V_O filled by two H in amorphous Ga-Zn-O, Ga:Zn = 1:5, mean over sites | DFT (r2SCAN) (remark: a learned potential made the glass; not checked against measurements) | reaction energy per H of filling the vacancy from H2 gas (negative if favourable) (charge 0 when empty and 0 when filled, Fermi level at the conduction band minimum): -0.14 eV | reaction energy per H of filling the vacancy from H2 gas (negative if favourable) (charge +2 when empty and 0 when filled, Fermi level at the conduction band minimum): -0.29 eV